titanium disilicide (No. 63), vacancy-mediated gallium diffusion, on Si's site, paired with a vacancy of Si, axes a < c < b, rich limits set by the pure elements or spontaneous vacancies, ignoring other compounds / optB86b-vdW on r²SCAN geometries (remark: the same calculation in r2SCAN missed its lab check; diffusion in real samples may be far faster) / activation energy of diffusion with equilibrium vacancies, Ti-rich 0.72 eV / activation energy of diffusion with equilibrium vacancies, Si-rich 1.57 eV
aluminium (No. 225), vacancy-mediated lanthanum diffusion, on Al's site, paired with a vacancy of Al / RPBE on r²SCAN geometries (remark: the same calculation in r2SCAN missed its lab check on differences between solutes) / activation energy of diffusion with equilibrium vacancies 0.57 eV / Q at fixed vacancy concentration 0.02 eV
niobium disilicide (No. 180), vacancy-mediated silver diffusion, on Nb's site, paired with a vacancy of Nb, rich limits set by the pure elements or spontaneous vacancies, ignoring other compounds / r2SCAN (remark: this method missed its lab check; an upper bound; diffusion in real samples may be far faster) / activation energy of diffusion with equilibrium vacancies, Nb-rich 8.52 eV / activation energy of diffusion with equilibrium vacancies, Si-rich 6.92 eV
intermetallic Ni2Al3 (No. 164), vacancy-mediated iridium diffusion, on Al's site, paired with a vacancy of Al, rich limits set by the pure elements or spontaneous vacancies, ignoring other compounds / r2SCAN (remark: this method missed its lab check; diffusion in real samples may be far faster) / activation energy of diffusion with equilibrium vacancies, Ni-rich 3.33 eV / activation energy of diffusion with equilibrium vacancies, Al-rich 4.40 eV
IrSi (Pnma), Ta migration by the vacancy mechanism, on Ir's site, paired with a vacancy of Ir, axes b < a < c, rich limits set by the pure elements or spontaneous vacancies, ignoring other compounds / optB86b-vdW on r²SCAN geometries (remark: the same calculation in r2SCAN missed its lab check; an upper bound; diffusion in real samples may be far faster) / activation energy of diffusion with equilibrium vacancies, Ir-rich 4.57 eV / activation energy of diffusion with equilibrium vacancies, Si-rich 3.28 eV
dipalladium silicide (No. 189), vacancy-mediated scandium diffusion, on Pd's site, paired with a vacancy of Pd, rich limits set by the pure elements or spontaneous vacancies, ignoring other compounds / PBEsol on r²SCAN geometries (remark: the same calculation in r2SCAN missed its lab check; diffusion in real samples may be far faster) / activation energy of diffusion with equilibrium vacancies, Pd-rich 2.97 eV / activation energy of diffusion with equilibrium vacancies, Si-rich 1.82 eV
molybdenum (No. 229), vacancy-mediated yttrium diffusion, on Mo's site, paired with a vacancy of Mo / optB86b-vdW on r²SCAN geometries (remark: the same calculation in r2SCAN missed its lab check on differences between solutes) / activation energy of diffusion with equilibrium vacancies 3.87 eV / Q at fixed vacancy concentration 0.98 eV
vanadium(III) nitride (No. 187), vacancy-mediated cadmium diffusion, on N's site, paired with a vacancy of N, rich limits set by the pure elements or spontaneous vacancies, ignoring other compounds / optB86b-vdW on r²SCAN geometries (remark: the same calculation in r2SCAN missed its lab check; a structure wasn't relaxed in its final electronic state; an upper bound; diffusion in real samples may be far faster) / activation energy of diffusion with equilibrium vacancies, V-rich 3.36 eV / activation energy of diffusion with equilibrium vacancies, N-rich 6.09 eV
HfC (Fm-3m), Co migration by the vacancy mechanism, on Hf's site, paired with a vacancy of Hf, rich limits set by the pure elements or spontaneous vacancies, ignoring other compounds / PBEsol on r²SCAN geometries (remark: the same calculation in r2SCAN missed its lab check; a lower path may be missing; diffusion in real samples may be far faster) / activation energy of diffusion with equilibrium vacancies, Hf-rich 10.49 eV / activation energy of diffusion with equilibrium vacancies, C-rich 9.27 eV
MoC (P-6m2), Ge migration by the vacancy mechanism, on Mo's site, paired with a vacancy of Mo, rich limits set by the pure elements or spontaneous vacancies, ignoring other compounds / RPBE on r²SCAN geometries (remark: the same calculation in r2SCAN missed its lab check; diffusion in real samples may be far faster) / activation energy of diffusion with equilibrium vacancies, Mo-rich 7.66 eV / activation energy of diffusion with equilibrium vacancies, C-rich 7.29 eV
elemental tantalum (No. 229), vacancy-mediated calcium diffusion, on Ta's site, paired with a vacancy of Ta / r2SCAN (remark: this method missed its lab check on differences between solutes; may not be converged with the cell's size) / activation energy of diffusion with equilibrium vacancies 3.09 eV / Q at fixed vacancy concentration -0.07 eV
nickel monoaluminide (No. 221), vacancy-mediated cadmium diffusion, on Al's site, paired with a vacancy of Al, rich limits set by the pure elements or spontaneous vacancies, ignoring other compounds / optB86b-vdW on r²SCAN geometries (remark: the same calculation in r2SCAN missed its lab check; an upper bound; diffusion in real samples may be far faster) / activation energy of diffusion with equilibrium vacancies, Ni-rich 2.52 eV / activation energy of diffusion with equilibrium vacancies, Al-rich 3.58 eV